Calculated properties

Crystal  Case  Method  Remark  Result
single-silanol-terminated (101) surface of α-cristobalite SiO2 with a hydroxyl density of 4.9 nm⁻²  etch step (*O)GeF3 + HCl(g) → *OH + GeClF3(g) (HCl breaking the last Ge-O back bond; once the site has reacted with 2 HF; Ge in place of the reacting Si atom; the site also has a dative bond to *OH), cell area 1.63 nm²  RPBE//r2SCAN+rVV10  not checked against measurements  adsorption energy before reaction (negative if bound) -0.04 eV; reaction energy (from the separated reactants to the separated products) -0.83 eV; reaction energy (from the separated reactants to the separated products, at the best site found) -0.96 eV; reaction energy (from the separated reactants to the adsorbed products, before desorption) -0.79 eV
melt-quenched amorphous InGaZnO4 (quench rate 270 K/ps)  nearest metal to an H on metal at an O vacancy holding one H (charge -1; with two electrons trapped on metals)  HSE06 on r2SCAN geometries  such values missed their lab check; a learned potential made the glass; most sites may ionize in a larger cell; most sites include a lasting rearrangement of the glass; most sites are probably less stable than at charge +1  size of the quadrupole coupling C_Q of ⁶⁷Zn (mean over 7 sites where that is Zn) 26.2 MHz; size of the quadrupole coupling C_Q of ⁶⁷Zn (lowest of 7 sites where that is Zn) 17.4 MHz; size of the quadrupole coupling C_Q of ⁶⁷Zn (highest of 7 sites where that is Zn) 44.4 MHz; scatter (1σ) of the size of the quadrupole coupling C_Q of ⁶⁷Zn (over 7 sites where that is Zn) 10.1 MHz